Within MACE-MPA-0 (machine-learned potential), cubic MgLaZnIn (space group F-43m) is found to have a longitudinal wave speed cL in a polycrystal of 3.503 km/s, a transverse wave speed cT in a polycrystalline solid of 1.836 km/s and a Debye temperature derived from elastic moduli of 210.9 K. rhombohedral ordered Na0.5Li0.5SnF3 (space group R3) was studied in DFT-PBEsol (remark: without LO-TO splitting), where its highest optical phonon frequency at Γ equals 423 cm-1. trigonal BaIrAsO6 (space group P312) was studied in SOGGA (remark: without LO-TO splitting), where its highest optical phonon frequency at Γ equals 708 cm-1. Within ωB97X, Ga2AlPAs2 (space group P3m1) (at 8 GPa) is found to have a calculated band-gap energy of 6.20 eV. Within rVV10, trigonal ordered W0.25Mo0.75SeTe (space group P3m1) is found to have a V/N of 23.8 Å^3/atom. Within DFT-r2SCAN, La3CSb (space group Pm-3m) is found to have a V/N of 27.9 Å^3/atom. tetragonal ordered CsK0.5Rb0.5Te (space group P-4m2) was studied in DFT-PBEsol, where its formation energy per atom equals -1.00 eV/atom. Within MACE-MPA-0 (machine-learned potential), L12 CrNi3 (remark: without LO-TO splitting) is found to have a highest optical phonon frequency at Γ of 251 cm-1. Within SevenNet-0 (machine-learned potential), rhombohedral ZnBi2SnO6 (space group R3) (remark: without LO-TO splitting) is found to have a highest optical phonon frequency at Γ of 584 cm-1. Within DFT-r2SCAN, rhombohedral Ca2Co3Cu (space group R-3m) (on the lattice of Ca2Co3Au) is found to have a calculated band-gap energy of 0.00 eV. Within r2SCAN+D3(BJ), NbWSe3Te (space group P3m1) (remark: without LO-TO splitting) is found to have a highest optical phonon frequency at Γ of 301 cm-1. Within r2SCAN+SOC, Ba3SrZn2Bi2Sb2 (space group Pm) (remark: doubtful: the gap is so narrow that the bands may be crossed or inverted) is found to have a calculated minimum direct band gap of 0.050 eV. cubic ordered NaCl0.75Br0.25 (space group Pm-3m) was studied in r2SCAN+D3(BJ), where its highest Γ-point phonon frequency of the simulation cell equals 214.5 cm-1. Within DFT-PBEsol, V4InSiC2 (space group P-6m2) is found to have a bulk modulus K of 192 GPa. Within HISS, cubic FeIr7 (space group Fm-3m) (at 20 GPa) (remark: not the ground state; doubtful) is found to have a DOS near EF (about ±0.2 eV) of 0.542 states/eV per atom. Within DD-r2SCANH, InAl4P3As2 (space group R3m) is found to have a calculated minimum direct band gap of 2.920 eV. Within vdW-DF2, tetragonal Nb5Mo3 (space group P4/mmm) is found to have a V/N of 18.2 Å^3/atom. Within DFT-HSE06, orthorhombic Ta5Al (space group Cmmm) is found to have a formation energy per atom of -0.11 eV/atom. Within DFT-r2SCAN, orthorhombic ordered SrNiSi2.5Ge0.5 (space group Amm2) (at 6 GPa) is found to have a V/N of 16.4 Å^3/atom. rhombohedral CsOsF6 (space group R-3m) was studied in MACE-MPA-0 (machine-learned potential) (remark: without LO-TO splitting), where its highest optical phonon frequency at Γ equals 637 cm-1. tetragonal LaAu4ZnIn (space group I-4m2) was studied in DFT-r2SCAN, where its DOS near EF (about ±0.2 eV) equals 0.357 states/eV per atom. Within DFT-HSE06, Nb3Fe3Ni3In2Ga (space group Imm2) (remark: doubtful: the cell isn't fully relaxed) is found to have a calculated band-gap energy of 0.00 eV. Within DFT-HSE06, tetragonal Zn2SnO4 (space group I4_1/amd) (at 9 GPa) is found to have a calculated minimum direct band gap of 2.968 eV. hexagonal NbCuAl (space group P6_3/mmc) was studied in MACE-MPA-0 (machine-learned potential) (remark: without LO-TO splitting), where its highest optical phonon frequency at Γ equals 317 cm-1.